Calculated properties

| Formula | System | Theory | Remark | Change in formation energy at a hydrostatic volume change of -1.5% (charge +1, Fermi level at the valence band top) [meV] | Change in formation energy at a hydrostatic volume change of +1.5% (charge +1, Fermi level at the valence band top) [meV] | Change in formation energy at -2% biaxial strain in the (001) plane (charge +1, Fermi level at the valence band top) [meV] | Change in formation energy at +2% biaxial strain in the (001) plane (charge +1, Fermi level at the valence band top) [meV] | Change in formation energy at -1% strain under uniaxial stress along [100] (charge +1, Fermi level at the valence band top) [meV] | Change in formation energy at +1% strain under uniaxial stress along [100] (charge +1, Fermi level at the valence band top) [meV] |
|---|---|---|---|---|---|---|---|---|---|
| corundum (Al₂O₃) | complex of La at the Al position and interstitial Cu, global-minimum configuration found for each charge state | HSE06 | not checked against measurements | 692 | -673 | 1693 | -1356 | 288 | -247 |